Calculated properties

Rb2SnI2Br4 in I4/m was studied in r2SCAN+rVV10 shifted to the HSE06 gap, where its static refractive index n(0) equals 1.97, its electronic contribution to the dielectric constant equals 3.88, its index of refraction at 589 nm equals 2.11, its optical birefringence (λ → ∞) equals 0.092, its birefringence at 589 nm equals 0.174 and its direct absorption edge (α = 1 μm⁻¹) equals 2.33 eV.
MoSSe₃W in P3m1 was studied in r2SCAN+rVV10 shifted to the HSE06 gap, where its static refractive index n(0) equals 3.52, its electronic contribution to the dielectric constant equals 12.4, its index of refraction at 589 nm equals 4.41, its optical birefringence (λ → ∞) equals 0.733, its birefringence at 589 nm equals 1.553 and its direct absorption edge (α = 1 μm⁻¹) equals 1.85 eV.
C₉H₁₀ClFO₂S in P-1 was studied in r2SCAN+rVV10 shifted to the HSE06 gap, where its static refractive index n(0) equals 1.73, its electronic contribution to the dielectric constant equals 2.98, its index of refraction at 589 nm equals 1.76, its optical birefringence (λ → ∞) equals 0.282, its birefringence at 589 nm equals 0.312 and its Abbe coefficient equals 31.
Within r2SCAN shifted to the HSE06 gap, Na₂O₇Si₂Sn in P-1 is found to have a static refractive index n(0) of 1.63, an electronic contribution to the dielectric constant of 2.65, an index of refraction at 589 nm of 1.64, an optical birefringence (λ → ∞) of 0.008, a birefringence at 589 nm of 0.008 and an Abbe coefficient of 64.
BiO₉Sb₃ in P2₁/m was studied in r2SCAN shifted to the HSE06 gap, where its static refractive index n(0) equals 2.07, its electronic contribution to the dielectric constant equals 4.29, its index of refraction at 589 nm equals 2.13, its optical birefringence (λ → ∞) equals 0.087, its birefringence at 589 nm equals 0.094 and its Abbe coefficient equals 26.
Within r2SCAN+rVV10 shifted to the HSE06 gap, I₄LiNa₃ in Cmmm is found to have a static refractive index n(0) of 1.89, an electronic contribution to the dielectric constant of 3.56, an index of refraction at 589 nm of 1.94, an optical birefringence (λ → ∞) of 0.001, a birefringence at 589 nm of 0.001 and an Abbe coefficient of 25.
Within r2SCAN+rVV10 shifted to the HSE06 gap, C9H18AgClN6S3 in R3c is found to have a static refractive index n(0) of 1.82, an electronic contribution to the dielectric constant of 3.33, an index of refraction at 589 nm of 1.87, an optical birefringence (λ → ∞) of 0.011, a birefringence at 589 nm of 0.012 and an Abbe coefficient of 28.
Within r2SCAN shifted to the HSE06 gap, AgCdCl₄Cu in Imma is found to have a static refractive index n(0) of 1.93, an electronic contribution to the dielectric constant of 3.71, an index of refraction at 589 nm of 1.98, an optical birefringence (λ → ∞) of 0.052, a birefringence at 589 nm of 0.063 and a direct absorption edge (α = 1 μm⁻¹) of 3.02 eV.
Cu3VTe2Se2 in Cmm2 was studied in r2SCAN shifted to the HSE06 gap, where its static refractive index n(0) equals 3.10, its electronic contribution to the dielectric constant equals 9.60, its index of refraction at 589 nm equals 4.49, its optical birefringence (λ → ∞) equals 0.151, its birefringence at 589 nm equals 0.241 and its direct absorption edge (α = 1 μm⁻¹) equals 1.79 eV.
IrLaSi in P4/nmm was studied in r2SCAN shifted to the HSE06 gap, where its static refractive index n(0) equals 5.51, its electronic contribution to the dielectric constant equals 30.4, its index of refraction at 589 nm equals 3.13, its optical birefringence (λ → ∞) equals 0.354, its birefringence at 589 nm equals 0.785 and its direct absorption edge (α = 1 μm⁻¹) equals 0.65 eV.
Within r2SCAN shifted to the HSE06 gap, Li2CuF6 in Pnnm is found to have a static refractive index n(0) of 1.83, an electronic contribution to the dielectric constant of 3.34, an index of refraction at 589 nm of 1.98, an optical birefringence (λ → ∞) of 0.150, a birefringence at 589 nm of 0.217 and a direct absorption edge (α = 1 μm⁻¹) of 2.25 eV.
Within r2SCAN shifted to the HSE06 gap, ZnMoN2 in P63/mmc is found to have a static refractive index n(0) of 3.47, an electronic contribution to the dielectric constant of 12.1, an index of refraction at 589 nm of 3.92, an optical birefringence (λ → ∞) of 0.628, a birefringence at 589 nm of 0.959 and a direct absorption edge (α = 1 μm⁻¹) of 2.37 eV.
Within r2SCAN+rVV10 shifted to the HSE06 gap, CuAlP2S6 in R3 is found to have a static refractive index n(0) of 2.51, an electronic contribution to the dielectric constant of 6.29, an index of refraction at 589 nm of 2.64, an optical birefringence (λ → ∞) of 0.440, a birefringence at 589 nm of 0.527 and an Abbe coefficient of 15.
Ag₂AsO₆V in P-1 was studied in r2SCAN shifted to the HSE06 gap, where its static refractive index n(0) equals 2.14, its electronic contribution to the dielectric constant equals 4.59, its index of refraction at 589 nm equals 2.24, its optical birefringence (λ → ∞) equals 0.187, its birefringence at 589 nm equals 0.227 and its Abbe coefficient equals 13.
DyLi₃Pm₂S₆ in C2/m was studied in r2SCAN shifted to the HSE06 gap, where its static refractive index n(0) equals 2.34, its electronic contribution to the dielectric constant equals 5.48, its index of refraction at 589 nm equals 2.47, its optical birefringence (λ → ∞) equals 0.101, its birefringence at 589 nm equals 0.121 and its Abbe coefficient equals 14.
Cl₂F₆Rb₃Ta in C2/m was studied in r2SCAN shifted to the HSE06 gap, where its static refractive index n(0) equals 1.47, its electronic contribution to the dielectric constant equals 2.15, its index of refraction at 589 nm equals 1.48, its optical birefringence (λ → ∞) equals 0.008, its birefringence at 589 nm equals 0.009 and its Abbe coefficient equals 57.
Within r2SCAN+U shifted to the HSE06 gap, AgNi₂O₆Te in P1 is found to have a static refractive index n(0) of 2.53, an electronic contribution to the dielectric constant of 6.43, an index of refraction at 589 nm of 3.00, an optical birefringence (λ → ∞) of 0.532, a birefringence at 589 nm of 1.757 and a direct absorption edge (α = 1 μm⁻¹) of 1.45 eV.
K3CeNb2O8 in P-3m1 was studied in r2SCAN+U shifted to the HSE06 gap, where its static refractive index n(0) equals 1.75, its electronic contribution to the dielectric constant equals 3.06, its index of refraction at 589 nm equals 1.78, its optical birefringence (λ → ∞) equals 0.067, its birefringence at 589 nm equals 0.070 and its Abbe coefficient equals 42.
Al₄Ni₁₃O₂₈Sb₂Si₂ in C2/m was studied in r2SCAN+U shifted to the HSE06 gap, where its static refractive index n(0) equals 1.89, its electronic contribution to the dielectric constant equals 3.59, its index of refraction at 589 nm equals 1.93, its optical birefringence (λ → ∞) equals 0.033, its birefringence at 589 nm equals 0.035 and its Abbe coefficient equals 34.
Within r2SCAN shifted to the HSE06 gap, LiPaCS in R-3m is found to have a static refractive index n(0) of 3.13, an electronic contribution to the dielectric constant of 9.79, an index of refraction at 589 nm of 3.60, an optical birefringence (λ → ∞) of 0.194, a birefringence at 589 nm of 0.420 and a direct absorption edge (α = 1 μm⁻¹) of 1.71 eV.
Within r2SCAN shifted to the HSE06 gap, Mg₃N₄W in Pmn2₁ is found to have a static refractive index n(0) of 2.19, an electronic contribution to the dielectric constant of 4.78, an index of refraction at 589 nm of 2.25, an optical birefringence (λ → ∞) of 0.031, a birefringence at 589 nm of 0.035 and an Abbe coefficient of 25.
Rb2SnSb2Se6 in P-3 was studied in r2SCAN+rVV10 shifted to the HSE06 gap, where its static refractive index n(0) equals 2.67, its electronic contribution to the dielectric constant equals 7.15, its index of refraction at 589 nm equals 3.04, its optical birefringence (λ → ∞) equals 0.393, its birefringence at 589 nm equals 0.708 and its direct absorption edge (α = 1 μm⁻¹) equals 1.69 eV.
Within r2SCAN+U+rVV10 shifted to the HSE06 gap, Br₆Li₂Mn in R-3 is found to have a static refractive index n(0) of 2.52, an electronic contribution to the dielectric constant of 6.35, an index of refraction at 589 nm of 1.96, an optical birefringence (λ → ∞) of 0.033, a birefringence at 589 nm of 0.156 and a direct absorption edge (α = 1 μm⁻¹) of 1.44 eV.
Within r2SCAN shifted to the HSE06 gap, Mg2In3TiS8 in R-3m is found to have a static refractive index n(0) of 2.37, an electronic contribution to the dielectric constant of 5.63, an index of refraction at 589 nm of 2.61, an optical birefringence (λ → ∞) of 0.109, a birefringence at 589 nm of 0.214 and a direct absorption edge (α = 1 μm⁻¹) of 2.02 eV.